compound; case; method; remark; energy of the final state relative to the neutral dangling bond alone and H2O in the gas [eV]
a Si dangling bond (backed by two Si and one O) near the interface of HfO2 on Si(001); 0.6 Å into the Si from interface 2, the lower (001) face of Si against HfO2, total charge 0, reaction: Si• + H2O → Si-OH + H; RPBE; "one path at one site in one model; the released atom ends up bonded, not free; not checked against measurements"; -0.12
Si3≡Si• dangling bond near the HfSiO₄/Si(001) interface; 0.5 Å into the Si from interface 2, the lower (001) face of Si against HfSiO4, total charge 0, reaction: Si• + H2O → Si-OH + H; LC-ωPBE; "one path at one site in one model; the released atom ends up bonded, not free; an end point may not be fully relaxed; not checked against measurements"; -0.26
a Ga dangling bond (backed by three N) near the interface of SiO2 on the polar faces of Al0.25Ga0.75N; 0.6 Å into the Al0.25Ga0.75N from interface 1, the metal face, (0001), of Al0.25Ga0.75N against SiO2, total charge 0, reaction: Ga• + H2O → Ga-OH + H; HISS; "one path at one site in one model; the released atom ends up bonded, not free; the end is hardly a minimum; the products have a lower arrangement; not checked against measurements"; -0.31